Q: What does r²SCAN give for Sr3MoTe5 [P-1, no. 2]?
A: The E_form is -1.4 eV/atom.

Task: estimate the r²SCAN result for ZrNbAl [Pmmm, no. 47].
Answer: E_form -0.4 eV/atom

Q: What does r2SCAN+rVV10 give for In2Se3 (diindium triselenide) [Cm, no. 8]?
A: The E_form is -0.7 eV/atom.
Experiment gives In2Se3 (hexagonal) a formation enthalpy of -343 kJ/mol.

Q: What does HSE give for TlSr4Hf12TaO32 [R-3, no. 148]?
A: The E_form is -3.4 eV/atom.

Task: estimate the r2SCAN+rVV10 result for IrSbTe [P2_13, no. 198].
Answer: E_form -0.5 eV/atom

Q: What does r²SCAN give for Ti3VMn2C [P4/mmm]?
A: The E_form is -0.4 eV/atom.

Q: What does r2SCAN+U give for Nb2VO5 [P2_1/c, no. 14]?
A: The E_form is -2.7 eV/atom.

Task: estimate the r²SCAN result for V4ZnSi3 [P-6c2, no. 188].
Answer: E_form -0.3 eV/atom

Task: estimate the r2SCAN+rVV10 result for AgBi2SbO6 [P-1].
Answer: E_form -1.3 eV/atom

Q: What does r2SCAN+rVV10 give for Bi2Ni2S5 [P6_3/mmc, no. 194]?
A: The E_form is -0.3 eV/atom.

Q: What does r2SCAN+rVV10 give for BiAl2O5 [Pnma, no. 62] (no spin)?
A: The E_form is -2.5 eV/atom.

Q: What does r2SCAN+rVV10 give for Na2MgSc2Te5 [P3m1, no. 156]?
A: The E_form is -1.3 eV/atom.

Task: estimate the r2SCAN+rVV10 result for Zn2SnSiN4 [Pc].
Answer: E_form -0.6 eV/atom

Q: What does r²SCAN give for LiHoCdP2 [P-3m1, no. 164]?
A: The E_form is -1.1 eV/atom.

Task: estimate the r2SCAN+rVV10 result for Pd2SeS [Cccm].
Answer: E_form -0.4 eV/atom

Task: estimate the HSE result for LaCu2O4 [C2/c, no. 15].
Answer: E_form -1.7 eV/atom

Task: estimate the r²SCAN result for AuGaSiO5 [Cm, no. 8].
Answer: E_form -1.7 eV/atom

Q: What does r2SCAN+rVV10 give for AgAuCF6 [P-1, no. 2]?
A: The E_form is -1.4 eV/atom.

Task: estimate the r2SCAN+U+rVV10 result for MnPdF4 [R-3].
Answer: E_form -2.2 eV/atom

Task: estimate the r2SCAN+rVV10 result for Ir2VO7 [Pna2_1, no. 33].
Answer: E_form -1.4 eV/atom

Q: What does r²SCAN give for Hf2Ag3B3 [Amm2, no. 38]?
A: The E_form is -0.6 eV/atom.

Task: estimate the vdW-DF3-opt2 result for Bi2GeTe4 [R-3m, no. 166].
Answer: E_form -0.2 eV/atom
Measurements on it find a formation enthalpy of -149.8 kJ/mol (298 K, EMF).

Task: estimate the r²SCAN result for Gd7Ni4Sb7 [R3, no. 146].
Answer: E_form -1.1 eV/atom

Q: What does r2SCAN+rVV10 give for Pt3CTe [P2/m, no. 10]?
A: The E_form is -0.1 eV/atom.

Q: What does r2SCAN+rVV10 give for Mo2S5 (molybdenum(V) sulfide) [C2/m, no. 12]?
A: The E_form is -0.8 eV/atom.

Task: estimate the r²SCAN result for GaTaO4 (gallium tantalate) [I4_1/a, no. 88].
Answer: E_form -2.7 eV/atom

Q: What does r²SCAN give for HfMo2O6 [P4_2/mnm, no. 136]?
A: The E_form is -2.6 eV/atom.

Task: estimate the r2SCAN+U result for tetragonal nickel chromite.
Answer: E_form -2.0 eV/atom
Experimentally, NiCr2O4 (phase not stated) has a formation enthalpy of -328.42 kcal/mol (298 K).

Q: What does r²SCAN give for WGaSi [Fdd2, no. 43]?
A: The E_form is -0.1 eV/atom.

Q: What does r2SCAN+rVV10 give for Sn3S5 [Cc]?
A: The E_form is -0.4 eV/atom.

Q: What does r2SCAN+rVV10 give for SiSO4 [P21]?
A: The E_form is -2.0 eV/atom.

Task: estimate the r²SCAN result for SrScO2 [P2_1/m, no. 11].
Answer: E_form -3.1 eV/atom